Computed values

When Y₂Pt₃AlSi₄ (space group P4̄m2, #115) is calculated with DFT (r2SCAN), the Y 4d partial density of states at the Fermi level per eV per Y atom is 0.40, the Pt 5d partial density of states at the Fermi level per eV per Pt atom is 0.15, the Al 3p partial density of states at the Fermi level per eV per Al atom is 0.13 and the Si 3p partial density of states at the Fermi level per eV per Si atom is 0.19.
We ran DFT (r2SCAN) on ZrAuSn₂ (space group P4/nmm, #129) and found that its Zr 4d partial density of states at the Fermi level per eV per Zr atom is 0.98, its Au 5d partial density of states at the Fermi level per eV per Au atom is 0.11, its Sn 5s partial density of states at the Fermi level per eV per Sn atom is 0.034 and its Sn 5p partial density of states at the Fermi level per eV per Sn atom is 0.27.
When Sc₂Rh₂In₃ (space group C2/m, #12) is calculated with DFT (r2SCAN), the Sc 3d partial density of states at the Fermi level per eV per Sc atom is 0.69, the Rh 4d partial density of states at the Fermi level per eV per Rh atom is 0.26, the In 5s partial density of states at the Fermi level per eV per In atom is 0.035 and the In 5p partial density of states at the Fermi level per eV per In atom is 0.31.
When Sr3ZnO (space group Pm-3m) is calculated with r²SCAN+rVV10, the Sr 4d partial density of states at the Fermi level per eV per Sr atom is 0.89, the Zn 3d partial density of states at the Fermi level per eV per Zn atom is 0.006 and the O 2p partial density of states at the Fermi level per eV per O atom is 0.012.